Ca3Nb2O8 (space group R-3m) was studied in GW (G0W0 from HSE06), where its theoretical band gap Eg equals 6.2 eV.